Calculated properties

Bi2ZnPtO6 (P2_1/c, No. 14) / r²SCAN / splitting of the top two valence bands 0.00 eV